Calculated properties

Crystal, Space group, Case, Functional, Mean electron effective mass [electron masses]
Mn₂GeSe₄, I4̄2m, uniaxial [001] strain of -2.4%, HLE16, 0.96